r2SCAN meta-GGA run on Mg2Ir3Al9 (space group Cmcm) finished: interband contribution to ε2 at 3 eV = 14, interband contribution to ε2 at 5 eV = 10
r2SCAN meta-GGA run on LaAu5Zn intermetallic (space group I-4m2) finished: interband contribution to ε2 at 3 eV = 9.3, interband contribution to ε2 at 5 eV = 6.5
r2SCAN meta-GGA run on La5Rh2Pt2 intermetallic (space group Cmce) finished: interband contribution to ε2 at 3 eV = 14, interband contribution to ε2 at 5 eV = 7.6
r2SCAN meta-GGA run on SrCaAuGa intermetallic (space group Amm2) finished: interband contribution to ε2 at 0.5 eV = 46, interband contribution to ε2 at 0.75 eV = 35, interband contribution to ε2 at 1 eV = 24, interband contribution to ε2 at 1.25 eV = 21, interband contribution to ε2 at 1.5 eV = 14, interband contribution to ε2 at 2 eV = 9.6
r2SCAN meta-GGA run on Ga4Bi intermetallic (space group Imma) finished: interband contribution to ε2 at 3 eV = 10, interband contribution to ε2 at 5 eV = 2.3
r2SCAN meta-GGA run on TbReB4 (terbium rhenium boride) (space group Pbam) finished: interband contribution to ε2 at 0.5 eV = 57, interband contribution to ε2 at 0.75 eV = 21, interband contribution to ε2 at 1 eV = 11, interband contribution to ε2 at 1.25 eV = 16, interband contribution to ε2 at 1.5 eV = 17, interband contribution to ε2 at 2 eV = 15
r2SCAN meta-GGA run on Ca2RhP (calcium rhodium phosphide) (space group Amm2) finished: interband contribution to ε2 at 3 eV = 10, interband contribution to ε2 at 5 eV = 4.7
r2SCAN meta-GGA run on Au2PbBi intermetallic (space group Amm2) finished: interband contribution to ε2 at 0.5 eV = 63, interband contribution to ε2 at 0.75 eV = 58, interband contribution to ε2 at 1 eV = 47, interband contribution to ε2 at 1.25 eV = 32, interband contribution to ε2 at 1.5 eV = 30, interband contribution to ε2 at 2 eV = 18
r2SCAN meta-GGA run on Mg2Al17 intermetallic (space group R-3m) finished: interband contribution to ε2 at 3 eV = 7.5, interband contribution to ε2 at 5 eV = 1.6
r2SCAN meta-GGA run on Y2ScMg3 intermetallic (space group P4/mmm) finished: interband contribution to ε2 at 0.5 eV = 38, interband contribution to ε2 at 0.75 eV = 21, interband contribution to ε2 at 1 eV = 16, interband contribution to ε2 at 1.25 eV = 20, interband contribution to ε2 at 1.5 eV = 22, interband contribution to ε2 at 2 eV = 17
r2SCAN meta-GGA run on Ca2PtGaO6 (calcium platinum gallium oxide) (space group P2_1/c) finished: interband contribution to ε2 at 0.5 eV = 7.6, interband contribution to ε2 at 0.75 eV = 1.1, interband contribution to ε2 at 1 eV = 0.13, interband contribution to ε2 at 1.25 eV = 1.1, interband contribution to ε2 at 1.5 eV = 1.3, interband contribution to ε2 at 2 eV = 0.63
r2SCAN meta-GGA run on Hf3Zr2NbN6 (hafnium zirconium niobium nitride) (space group C2/m) finished: interband contribution to ε2 at 0.5 eV = 57, interband contribution to ε2 at 0.75 eV = 102, interband contribution to ε2 at 1 eV = 72, interband contribution to ε2 at 1.25 eV = 38, interband contribution to ε2 at 1.5 eV = 19, interband contribution to ε2 at 2 eV = 7.1
r2SCAN+rVV10 run on La5ScSe6 (lanthanum scandium selenide) (space group C2/m) finished: interband contribution to ε2 at 3 eV = 1.8, interband contribution to ε2 at 5 eV = 7.0
r2SCAN meta-GGA run on NbRh4Ga5 intermetallic (space group P4/mmm) finished: interband contribution to ε2 at 0.5 eV = 58, interband contribution to ε2 at 0.75 eV = 33, interband contribution to ε2 at 1 eV = 38, interband contribution to ε2 at 1.25 eV = 32, interband contribution to ε2 at 1.5 eV = 23, interband contribution to ε2 at 2 eV = 17
r2SCAN meta-GGA run on LaSc3Al8 (space group P3m1) finished: interband contribution to ε2 at 3 eV = 18, interband contribution to ε2 at 5 eV = 9.0
r2SCAN+rVV10 run on BaLaS2 (space group P63/mmc) finished: interband contribution to ε2 at 0.5 eV = 16, interband contribution to ε2 at 0.75 eV = 7.1, interband contribution to ε2 at 1 eV = 3.0, interband contribution to ε2 at 1.25 eV = 2.8, interband contribution to ε2 at 1.5 eV = 2.5, interband contribution to ε2 at 2 eV = 1.8
r2SCAN meta-GGA run on TiPd5Au2 intermetallic (space group I4/mmm) finished: interband contribution to ε2 at 3 eV = 16, interband contribution to ε2 at 5 eV = 5.5
r2SCAN meta-GGA run on Sr3Ga2Al3 intermetallic (space group P6_3/mmc) finished: interband contribution to ε2 at 3 eV = 12, interband contribution to ε2 at 5 eV = 5.9
r2SCAN meta-GGA run on RhZnIn intermetallic (space group P-62m) finished: interband contribution to ε2 at 0.5 eV = 104, interband contribution to ε2 at 0.75 eV = 37, interband contribution to ε2 at 1 eV = 26, interband contribution to ε2 at 1.25 eV = 22, interband contribution to ε2 at 1.5 eV = 22, interband contribution to ε2 at 2 eV = 19
r2SCAN meta-GGA run on Ni3In (space group I4/mmm) finished: interband contribution to ε2 at 0.5 eV = 88, interband contribution to ε2 at 0.75 eV = 60, interband contribution to ε2 at 1 eV = 57, interband contribution to ε2 at 1.25 eV = 39, interband contribution to ε2 at 1.5 eV = 27, interband contribution to ε2 at 2 eV = 15
r2SCAN meta-GGA run on Ti3Fe2In intermetallic (space group P4/mmm) finished: interband contribution to ε2 at 3 eV = 18, interband contribution to ε2 at 5 eV = 11
r2SCAN meta-GGA run on SrPtRuO6 (strontium platinum ruthenium oxide) (space group P312) finished: interband contribution to ε2 at 0.5 eV = 2.7, interband contribution to ε2 at 0.75 eV = 1.4, interband contribution to ε2 at 1 eV = 3.2, interband contribution to ε2 at 1.25 eV = 2.1, interband contribution to ε2 at 1.5 eV = 8.3, interband contribution to ε2 at 2 eV = 1.1
r2SCAN meta-GGA run on CaCu4Si2 (space group I4/mcm) finished: interband contribution to ε2 at 3 eV = 16, interband contribution to ε2 at 5 eV = 5.8
r2SCAN meta-GGA run on VWMo (space group C2/m) finished: interband contribution to ε2 at 3 eV = 20, interband contribution to ε2 at 5 eV = 22